Calculated properties

Within PBE+D3(BJ), an isolated sheet of Hf3SSe2Te3 in Cm, No. 8 (layer count 1) is found to have an average DOS within approximately ±0.2 eV of the Fermi level of 0.219 states/eV per atom. A (11-20)-oriented slab of NiAs (thickness ≈ 7 Å, Co substituted for the outermost Ni) was studied in AM05, where its average DOS within approximately ±0.2 eV of the Fermi level equals 0.603 states/eV per atom. A (0001)-oriented slab of NbSi2 (film thickness ~9 Å) was studied in r²SCAN, where its average DOS within approximately ±0.2 eV of the Fermi level equals 0.710 states/eV per atom. Within AM05, the (010) facet of ordered W0.6Mo0.4Si2 in Fmmm, No. 69 (film thickness 7.9 Å) is found to have an average DOS within approximately ±0.2 eV of the Fermi level of 0.574 states/eV per atom. Within r²SCAN, Mo2CoS4 in C2/m, No. 12 is found to have an average DOS within approximately ±0.2 eV of the Fermi level of 0.389 states/eV per atom. Within GGA-PBE, the (110) facet of B2 NiAl (film thickness 12.3 Å) is found to have an average DOS within approximately ±0.2 eV of the Fermi level of 0.492 states/eV per atom. Within PW91, the (100) surface of ZrCuInBi in P4/nmm (4.2 Å film) is found to have an average DOS within approximately ±0.2 eV of the Fermi level of 0.537 states/eV per atom. Within GGA-PBE, the (110) facet of B2 CoAl in Pm-3m, No. 221 (film thickness 6.0 Å) is found to have an average DOS within approximately ±0.2 eV of the Fermi level of 0.849 states/eV per atom. Within rSCAN, NiAuSn2 in P-3m1 is found to have an average DOS within approximately ±0.2 eV of the Fermi level of 0.445 states/eV per atom and a mean Fermi speed of 7.513 10⁵ m/s. Within r2SCAN+D3(BJ), an isolated sheet of TaWMo2S8 in Cm, No. 8 (layer count 1) is found to have an average DOS within approximately ±0.2 eV of the Fermi level of 0.237 states/eV per atom. rocksalt LuS in Fm-3m, No. 225 was studied in PBE+D3(BJ), where its average DOS within approximately ±0.2 eV of the Fermi level equals 0.402 states/eV per atom and its mean Fermi speed equals 9.561 10⁵ m/s. Within GGA-PBEsol, the (100) facet of CrFeAs in P4/nmm, No. 129 (film thickness 8.9 Å) (remark: doubtful) is found to have an average DOS within approximately ±0.2 eV of the Fermi level of 1.008 states/eV per atom, a spin polarization P close to the Fermi level of -2.74 % and a maximum local spin moment of 2.700 μB.